Computed values

According to r2SCAN, Th2N2Te (space group I4/mmm) has a crystallographic density Dx of 9.28 g/cm3, an E_hull (compound itself excluded from the hull) of -368 meV/atom and an E_coh of 6.83 eV per atom. Experimentally, it has a density of 9.44 g/cm³ (U2N2Sb type, X-ray density, X-ray diffraction).